First-principles data

crystal & symmetry & system & functional & remark & result \\
\hline
α-cristobalite SiO2(101) with 4.9 F per nm² & - & etch step (*O)2SiF2 + H2O(g) → (*O)SiF2(OH) + *OH (H2O breaking the Si-O back bond; once the site has reacted with 1 HF), 1.63 nm² cell & HSE06-D3(BJ)//r²SCAN+rVV10 & - & calculated band gap of the thin slab before the reaction step, including surface states 8.18 eV; position of the slab's highest filled level prior to reaction, with the vacuum level set to zero -10.19 eV; E_LUMO − E_vac of the slab before reaction -2.01 eV; calculated Eg of the thin slab at the TS, surface states included 8.02 eV; calculated band gap of the thin slab with adsorbed products, including surface states 7.93 eV \\
CsCl-type RhIn & Pm-3m & r2SCAN structure & PBEsol & the lattice has imaginary phonons at 295 K in one or more functionals & average Fermi velocity 6.51 ×10⁵ m/s \\